Simulation summary

Calculations on the Sc-Li-Cd-Ga compound Sc6LiCd2Ga3 [Immm, no. 71] with vdW-DF2 (remark: doubtful: it includes the strain energy of another functional's geometry) yield an energy of mixing from Sc2CdGa and Sc2LiGa in the Fm-3m structure of -8.196 meV/atom.